Crystal & Space group & Theory & Result \\
\hline
Fe5CoSi2 & P-4m2 & DFT-r2SCAN & ΔH$_f$ -0.3 eV/atom \\
Ra$_3$Y$_2$O$_5$Cl$_2$ & I4/mmm, tetragonal & DFT-r2SCAN & average net Bader charge per Ra atom 1.59 e; average net Bader charge per Y atom 2.15 e; average net Bader charge per O atom -1.48 e; average net Bader charge per Cl atom -0.84 e \\